Boltzmann equation in the hybrid HSE06 run on FeBi2NaO6 (space group R3, No. 146), temperature: 300 finished: mode-averaged phonon linewidth normalized by frequency at 300 K with the HSE06 hybrid functional = 4.3 %, fractional contribution of the wave-like channel to κph at T = 300 K (BTE, HSE06 force constants) = 15.19 %
Boltzmann equation in the hybrid HSE06 run on HgNa2GeTe4 (space group I-4, No. 82), temperature: 300 finished: mode-averaged phonon linewidth normalized by frequency at 300 K with the HSE06 hybrid functional = 15.9 %
Boltzmann equation in the hybrid HSE06+D3 run on Tl2HgO (space group R3m, No. 160) (remark: relaxed again to a volume 8% smaller than its try's) finished: mode-averaged phonon linewidth normalized by frequency at 300 K with the HSE06 hybrid functional = 22.5 %
Boltzmann equation in the hybrid HSE06 run on NbCuO3F (space group P-1, No. 2), temperature: 300 finished: mode-averaged phonon linewidth normalized by frequency at 300 K with the HSE06 hybrid functional = 2.1 %, fraction of the lattice thermal conductivity due to wave-like tunneling at 300 K with the HSE06 hybrid functional = 7.21 %
Boltzmann equation in the hybrid HSE06 run on MoLaO3 (space group Pnma, No. 62), temperature: 300 finished: mode-averaged phonon linewidth normalized by frequency at 300 K with the HSE06 hybrid functional = 2.3 %, fraction of the lattice thermal conductivity due to wave-like tunneling at 300 K with the HSE06 hybrid functional = 7.15 %
Boltzmann equation in the hybrid HSE06 run on Cu3NaF7 (space group C2/c, No. 15) finished: mode-averaged phonon linewidth normalized by frequency at 300 K with the HSE06 hybrid functional = 10.0 %
Boltzmann equation in the hybrid HSE06 run on Cu2VO3(AsO4) (space group Cc), temperature: 300 finished: mode-averaged phonon linewidth normalized by frequency at 300 K with the HSE06 hybrid functional = 3.6 %, fraction of the lattice thermal conductivity due to wave-like tunneling at 300 K with the HSE06 hybrid functional = 28.45 %
Boltzmann equation in the hybrid HSE06 run on Cu2GeTe2Se (space group Cc, No. 9), temperature: 300 finished: mode-averaged phonon linewidth normalized by frequency at 300 K with the HSE06 hybrid functional = 2.4 %, fractional contribution of the wave-like channel to κph at T = 300 K (BTE, HSE06 force constants) = 3.59 %
Boltzmann equation in the hybrid HSE06 run on Sn2Ba3 (space group P4/mbm, No. 127), temperature: 300 finished: mode-averaged phonon linewidth normalized by frequency at 300 K with the HSE06 hybrid functional = 2.4 %, fractional contribution of the wave-like channel to κph at T = 300 K (BTE, HSE06 force constants) = 8.18 %
Boltzmann equation in the hybrid HSE06 run on MnCa4O5 (space group C2/m, No. 12), temperature: 300 finished: mode-averaged phonon linewidth normalized by frequency at 300 K with the HSE06 hybrid functional = 4.8 %, fractional contribution of the wave-like channel to κph at T = 300 K (BTE, HSE06 force constants) = 13.30 %
Boltzmann equation in the hybrid HSE06 run on Sn3NaSbTe5 (space group R3m, No. 160) finished: mode-averaged phonon linewidth normalized by frequency at 300 K with the HSE06 hybrid functional = 10.9 %
Boltzmann equation in the hybrid HSE06 run on Ag2GeS3 (space group Cmc21, No. 36) finished: mode-averaged phonon linewidth normalized by frequency at 300 K with the HSE06 hybrid functional = 8.2 %
Boltzmann equation in the hybrid HSE06 run on Ga2Mn3O8 (space group C2/m, No. 12), temperature: 300 finished: mode-averaged phonon linewidth normalized by frequency at 300 K with the HSE06 hybrid functional = 1.0 %, fractional contribution of the wave-like channel to κph at T = 300 K (BTE, HSE06 force constants) = 1.67 %
Boltzmann equation in the hybrid HSE06 run on Li3FeV4O12 (space group P1), temperature: 300 finished: mode-averaged phonon linewidth normalized by frequency at 300 K with the HSE06 hybrid functional = 5.9 %, fraction of the lattice thermal conductivity due to wave-like tunneling at 300 K with the HSE06 hybrid functional = 35.57 %
Boltzmann equation in the hybrid HSE06 run on delafossite CrCuO2 finished: mode-averaged phonon linewidth normalized by frequency at 300 K with the HSE06 hybrid functional = 0.7 %
Boltzmann equation in the hybrid HSE06 run on BaGe4O9 (space group P321, No. 150) finished: mode-averaged phonon linewidth normalized by frequency at 300 K with the HSE06 hybrid functional = 1.4 %
Boltzmann equation in the hybrid HSE06 run on GaInTe (space group P3m1, No. 156) finished: mode-averaged phonon linewidth normalized by frequency at 300 K with the HSE06 hybrid functional = 11.1 %